Formula  Space group  Case  Theory  Remark  Result
K2AlO2F  P-3m1, No. 164  at the lattice parameters of K2RhO2F  PET-OMat-S (machine-learned potential)  without LO-TO splitting  highest Γ-point phonon frequency 562 cm^-1
alpha-molybdenum monoboride  -  -  PBEsol  -  density of electronic states g(E) within roughly 0.2 eV on either side of the Fermi level 0.326 states/eV per atom
Mg3HfTi2Ir3Al3  Imm2, No. 44  -  LDA  doubtful: it includes the strain energy of another functional's geometry  formation energy per atom -0.67 eV atom⁻¹
TiSnO4  I-4m2, No. 119  -  AM05  -  formation energy per atom -2.24 eV atom⁻¹
Mg4LaSi3  P4/mmm, No. 123  -  PBEsol  -  formation energy per atom -0.34 eV atom⁻¹
SnPtS2Te2  P2/m, No. 10  -3.6% axial strain in the [100] direction  HSE12s  -  calculated band gap E_g 0.35 eV
Cd2SnSiAs4  I-42m, No. 121  -  HSE06  -  stiffness matrix element C44 38.14 GPa; ν (Hill average) 0.289; longitudinal wave speed c_L in a polycrystal 4.344 km/s; transverse elastic wave velocity in the polycrystal 2.365 km/s; Θ_D (elastic) 264.8 K
NbCoPd  Imm2  -  HSE06  doubtful  formation energy per atom -0.03 eV atom⁻¹